{"formula": "(1̄11)-oriented hydroxylated monoclinic HfO₂ with 2.3 terminal OH per nm² and 2.3 bridging OH per nm²", "case": "recoil ejection of O from the surface, 1.31 nm² slab at 0 K, O launched along the outward normal from 1.75 Å below the top atom, 3 bonds to substrate Hf", "xc": "r2SCAN", "remark": "not checked against measurements", "ΔE for removal of neutral O to infinity (all atoms frozen) [eV]": 9.67}
{"formula": "β-Si3N4(0001) with 6.0 Si-H and 6.0 NH per nm²", "case": "recoil ejection of SiH from the surface, kick along the outward normal to the group SiH as a whole, which has 3 Si-N bonds to the surface and whose Si lies 1.16 Å below the highest atom, 1.50 nm² cell at 0 K", "xc": "r2SCAN", "remark": "not checked against measurements", "unrelaxed removal energy of neutral SiH (all atoms fixed) [eV]": 13.26}
{"formula": "clean Ge(100)-p(2×2) (buckled dimers) + 6.3 HCl/nm²", "case": "recoil ejection of GeHCl2 from the surface, GeHCl₂ recoiling as a unit along the outward normal, bound to the surface by 1 Ge–Ge bond, its Ge initially 1.80 Å below the uppermost atom, 1.28 nm² supercell at 0 K", "xc": "RPBE on r²SCAN geometries", "remark": "the same calculation in r2SCAN missed its lab check on differences between elements' cohesive energies", "unrelaxed removal energy of neutral GeHCl₂ (all atoms fixed) [eV]": 1.60}
{"formula": "initially bare Al(110), then modified (added F: 26.7 per nm²)", "case": "recoil ejection of F from the surface, kick along the outward normal to the F atom, which has 2 F-Al bonds to the surface and is outermost, 0.90 nm² cell at 0 K", "xc": "RPBE on r²SCAN geometries", "remark": "the same calculation in r2SCAN missed its lab check on differences between elements' cohesive energies", "ΔE for removal of neutral F to infinity (all atoms frozen) [eV]": 7.26}
{"formula": "F-modified W(110) (21.2 F nm⁻² added to the bare surface)", "case": "recoil ejection of F from the surface, outermost F atom with 1 F-W bond to the surface, recoil along the outward surface normal, 0.85 nm² cell, 0 K", "xc": "r²SCAN+rVV10 on r²SCAN geometries", "remark": "the same calculation in r2SCAN missed its lab check on differences between elements' cohesive energies", "ΔE for removal of neutral F to infinity (all atoms frozen) [eV]": 6.46}
{"formula": "monolayer of MoS2, then modified (S replaced by 2 O: 2.9 per nm²)", "case": "recoil ejection of SO2 from the surface, kick along the outward normal to the group SO2 as a whole with ligands that it shared with its neighbours, which has 1 S-O and 1 O-Mo bonds to the surface and whose S lies 0.87 Å below the highest atom, 1.40 nm² cell at 0 K", "xc": "HSE06 on r²SCAN geometries", "remark": "not checked against measurements", "unrelaxed removal energy of neutral SO₂ (all atoms fixed) [eV]": 2.96}
{"formula": "H/Si(110) (initially one H atop each surface Si) with 9.6 × 10¹⁴ cm⁻² of the H replaced by F", "case": "recoil ejection of F from the surface, F bonded to 1 surface Si atom and 0.05 Å lower than the highest atom, initial velocity along the outward normal, 1.25 nm² supercell, T = 0 K", "xc": "HSE06 on r²SCAN geometries", "remark": "the same calculation in r2SCAN missed its lab check on differences between elements' cohesive energies", "ΔE for removal of neutral F to infinity (all atoms frozen) [eV]": 5.52}
{"formula": "amorphous SiO₂ with free surface OH in reconstructed form, with HF added at 0.7 per nm²", "case": "recoil ejection of SiF(OH) from the surface, COM kick to SiF(OH) along the outward normal, 2 Si-O bonds to slab, group's Si at depth 1.39 Å from topmost atom, A_cell = 1.45 nm², T = 0 K", "xc": "r²SCAN+rVV10 on r²SCAN geometries", "remark": "not checked against measurements; a learned potential made the glass", "unrelaxed removal energy of neutral SiF(OH) (all atoms fixed) [eV]": 11.21}
{"formula": "Si0.5Ge0.5(100)-(2×1), with one H on each dimer atom, then modified (added HF: 3.3 per nm²)", "case": "recoil ejection of F from the surface, kick along the outward normal to the F atom, which has 1 F-Si bond to the surface and is outermost, 1.22 nm² cell at 0 K", "xc": "RPBE on r²SCAN geometries", "remark": "not checked against measurements", "ΔE for removal of neutral F to infinity (all atoms frozen) [eV]": 6.38}
{"formula": "initially clean TiN(100) with 11.2 O atoms added per nm²", "case": "recoil ejection of O from the surface, topmost O, bonded to 2 Ti atoms of the slab, initial velocity along the outward normal, 0.71 nm² supercell, T = 0 K", "xc": "PBEsol on r²SCAN geometries", "remark": "not checked against measurements", "ΔE for removal of neutral O to infinity (all atoms frozen) [eV]": 8.96}